Simulation summary

(0001)-oriented AlN with three-quarters of a monolayer of fluorine atoms, referenced to the topmost aluminum layer, surface Al atom (bonded to 3 N, and to Cl of the adsorbate; 1.7 Å below the adsorbate-free surface's top heavy atom; one of 2 alike) beside intact adsorbed HfCl4, θ = 1.00 nm⁻² by r2SCAN on r2SCAN+rVV10 geometries (remark: the slab has an unscreened polarization field; a bond of the surface opens) => ground-state q_Bader(Al) 2.39 e, q_Bader(Al) with the core hole (hole charge included) 2.61 e
amorphous HfO2 between Ti3AlC(001) electrodes, Al atom (bonded to 8 Ti at 2.85 to 3.13 Å and 1 Hf at 3.30 Å; 1.7 Å from the defect's centre; in the electrode's outer plane) at an O vacancy (1.8 Å into the amorphous HfO2 from the electrode's outer plane) in a stack by r2SCAN (remark: one small model of the interface; the stack's own moments are left out) => q_Bader(Al) in the ground state -1.24 e
corundum (aluminium oxide), H in an interstitial position next to an Al vacancy (H_i–V_Al), charge -2, atom: Al with 6 O at 1.84 to 1.98 Å, 2.5 Å from the defect by r2SCAN => Al Bader charge q (ground state) 2.51 e, change in Al Bader charge relative to the perfect crystal 0.00 e
hydroxyl-covered monoclinic HfO2(-111) with OH densities of 2.3 nm⁻² (terminal) and 2.3 nm⁻² (bridging), Al atom (in C4H10Al; bonded to 2 C, and to 2 O of the surface) of the adsorbed product of the step O-H* + AlEt3 → O-AlEt2* + C2H6, θ = 0.76 nm⁻² by r2SCAN on r2SCAN+rVV10 geometries (remark: the product may have lower forms) => ground-state q_Bader(Al) 2.36 e, q_Bader(Al) with the core hole (hole charge included) 2.56 e, gain in QTAIM electron population of the adsorbate due to the core hole (exaggerates the charge transfer) 0.26
pristine NiAl(110), surface Al atom (bonded to 6 Ni and 3 Al, and to F of the adsorbate; 0.2 Å above the adsorbate-free surface's top heavy atom; one of 4 alike) beside intact adsorbed WF6, θ = 1.08 nm⁻² by r2SCAN on r2SCAN+rVV10 geometries (remark: partly dissociated, with a bond stretched by over 18%; may be in another magnetic state; at best metastable, as a reacted form is lower) => ground-state q_Bader(Al) 1.83 e, q_Bader(Al) with the core hole (hole charge included) 0.44 e, range of initial-state Al 2p3/2 core-level shifts among like atoms (max − min) 0.09 eV
a-SiO2 (1 OH : 6 Si) with a single Al interstitial, in charge state +1, mean value across supercells by r2SCAN (remark: the glass is a bond-switching model) => QTAIM charge of Al at the start of migration 2.54 e, initial-state total magnetic moment for migration 0 μ_B, first-neighbor distance of Al at the starting point of the migration path 1.60 Å, E_strain(IS) of the amorphous host, migration 7.22 eV
SiC (carborundum) (P63mc, #186), Al_Si at the (0001) double Shockley stacking fault (2SSF) of type (6,2), 4H polytype, Zhdanov stacking sequence running towards the silicon face, in the -1 charge state by r2SCAN (VASP) => net atomic charge of Al from Bader analysis, site nearest the fault plane 2.3 e, d_min(Al–C) at the site closest to the fault plane 1.970 Å, off-site shift Δr(Al) at the site closest to the fault 0.00 Å, Bader charge on Al in the bulk-like region far from the fault 2.3 e, smallest aluminum–carbon separation well away from the fault 1.972 Å, off-site shift Δr(Al) at a site remote from the fault 0.00 Å
pristine RuAl(110), surface Al atom (bonded to 6 Ru and 4 Al, and to Si of the adsorbate; 0.1 Å below the adsorbate-free surface's top heavy atom) beside reacted SiMeCl3 (split into CH3Si (on Al and Ru) and 3 × Cl (on Al and Ru)), θ = 1.00 nm⁻² by r2SCAN on r2SCAN+rVV10 geometries (remark: other products may be lower) => ground-state q_Bader(Al) 1.86 e, q_Bader(Al) with the core hole (hole charge included) 0.37 e
amorphous SiO2 with 4.1 OH per nm², Al atom (bonded to 3 Cl, and to O of the surface) of intact adsorbed AlCl3, coverage 0.69 per nm² by r2SCAN on r2SCAN+rVV10 geometries (remark: one small patch, and a learned potential made the glass; the surface is metastable, as it has a lower form) => ground-state q_Bader(Al) 2.41 e, q_Bader(Al) with the core hole (hole charge included) 2.66 e, gain in QTAIM electron population of the adsorbate due to the core hole (exaggerates the charge transfer) 0.14
pristine TiN(100), Al atom (bonded to 3 Cl, and to N of the surface) of intact adsorbed AlCl3, θ = 0.86 nm⁻² by r2SCAN on r2SCAN+rVV10 geometries => ground-state q_Bader(Al) 2.38 e, q_Bader(Al) with the core hole (hole charge included) 2.40 e, gain in QTAIM electron population of the adsorbate due to the core hole (exaggerates the charge transfer) 0.67
Ta4N3 (I4/mmm, #139), Al hopping between interstitial positions, ordered alloy by r2SCAN => aluminum Bader net charge in the minimum-energy state 0.86 e, magnetic moment of Al in the lowest-energy state 0.0 μ_B, defect-induced volume change upon relaxation, lowest-energy state 14.3 Å^3, minimum Al-Ta distance in the ground state 2.35 Å
bixbyite indium sesquioxide (Ia-3, #206), H in an interstitial position next to Al incorporated on the In sublattice (H_i–Al_In), charge +1, on the In site with 6 O at 2.18 Å, atom: Al with 6 O at 1.90 to 2.05 Å, part of the defect by r2SCAN => Al Bader charge q (ground state) 2.52 e
Al atom dissolved interstitially in amorphous Ru70Ta30, optimized from starting points in the largest free-volume pockets, avg. over sites by r2SCAN (remark: a learned potential made the glass) => q_Bader(Al) at the lowest-barrier saddle point 1.82 e, volume of the Bader basin of Al at the easiest hop's saddle 6.0 Å^3, local magnetic moment of Al at the transition state of the lowest-barrier jump 0.0 μ_B, nearest-neighbour distance of Al at the saddle point of the lowest-barrier hop 2.36 Å
Al atom dissolved interstitially in amorphous ZrO2, q = +3, average of the lowest-energy sites of the cells by r2SCAN (remark: a learned potential made the glass) => Bader charge of Al 2.58 e, M_tot 0 μ_B
substitutional aluminum on an tungsten site in a-WSi2, averaged over the different sites by r2SCAN (remark: a learned potential made the glass) => Bader charge of Al 1.95 e, volume enclosed by the zero-flux surfaces around Al 6.1 Å^3, magnetic moment on Al 0.0 μ_B, nearest-neighbour distance from Al 2.52 Å
unpassivated germanium (100) in the p(2×2) tilted-dimer structure, Al atom (in C2H6Al; bonded to 2 C, and to Ge of the surface) of reacted AlMe3 (split into C2H6Al (on Ge) and CH3 (on Ge)), θ = 0.78 nm⁻² by r2SCAN on r2SCAN+rVV10 geometries (remark: other products may be lower) => ground-state q_Bader(Al) 2.10 e, q_Bader(Al) with the core hole (hole charge included) 1.50 e, gain in QTAIM electron population of the adsorbate due to the core hole (exaggerates the charge transfer) 1.08
unpassivated silicon (100) in the p(2×2) tilted-dimer structure, Al atom (bonded to 3 Cl, and to Si of the surface) of intact adsorbed AlCl3, θ = 0.85 nm⁻² by r2SCAN on r2SCAN+rVV10 geometries => ground-state q_Bader(Al) 2.20 e, q_Bader(Al) with the core hole (hole charge included) 1.50 e, gain in QTAIM electron population of the adsorbate due to the core hole (exaggerates the charge transfer) 1.21
an extra Al atom in organosilicate glass (SiCOH) with CH2 as a quarter of its bridges, charge +2, mean over cells' lowest sites by r2SCAN (remark: the glass is a bond-switching model) => Bader charge of Al 1.85 e, M_tot 1 μ_B
single Al impurity in phosphosilicate glass at 1 P : 8 Si, q = +3, average of the lowest-energy sites of the cells by r2SCAN (remark: the glass is a bond-switching model) => Bader charge of Al 2.61 e, M_tot 0 μ_B
amorphous Al2O3 between TiN(001) electrodes with 5.2 more O per nm², Al atom (bonded to 4 O at 1.72 to 1.92 Å; 2.7 Å from the defect's centre; 5.3 Å into the amorphous Al2O3 from the electrode's outer plane) at an O vacancy (3.8 Å into the amorphous Al2O3 from the electrode's outer plane) in a stack by r2SCAN (remark: one small model of the interface; the stack has a lower, rebuilt form) => q_Bader(Al) in the ground state 2.56 e, number of electrons gained by the core-ionized atom in bands within ~1 eV of EF 0.04
clean Rh(111), Al atom (bonded to 3 C, and to 3 Rh of the surface) of intact adsorbed AlMe3, θ = 1.01 nm⁻² by r2SCAN on r2SCAN+rVV10 geometries => ground-state q_Bader(Al) 2.18 e, q_Bader(Al) with the core hole (hole charge included) 1.61 e, gain in QTAIM electron population of the adsorbate due to the core hole (exaggerates the charge transfer) 1.30
one aluminum atom on an unsupported, defect-free monolayer of 1H-NbS2, as adsorbed by rev-vdW-DF2 => Bader charge of Al 1.54 e, site-projected moment of Al (Hirshfeld scheme) 0.55 μ_B, M_tot 1.01 μ_B, shortest Al-S distance 2.33 Å, shortest Al-Nb distance 2.96 Å
ZnO (zinc monoxide) (P63mc, #186), Al_Zn at the PSF on the (11-20) plane, fault vector 1/2[1-101], defect charge q = +1 by r2SCAN => net atomic charge of Al from Bader analysis, site nearest the fault plane 2.56 e, distance between aluminum and its closest atom, for Al on the site nearest the fault plane 1.781 Å, Bader charge on Al in the bulk-like region far from the fault 2.56 e, nearest-neighbor distance of Al far from the fault 1.791 Å
an extra Al atom in amorphous Ru50Zr50, relaxed from the largest voids, mean over sites by r2SCAN (remark: a learned potential made the glass) => q_Bader(Al) at the lowest-barrier saddle point 0.97 e, volume of the Bader basin of Al at the easiest hop's saddle 11.5 Å^3, local magnetic moment of Al at the transition state of the lowest-barrier jump 0.0 μ_B, nearest-neighbour distance of Al at the saddle point of the lowest-barrier hop 2.39 Å